Computed values

Cd2Sn2HgTe5 (space group Cm)
functional: DFT-PBEsol
formation energy: -0.2 eV/atom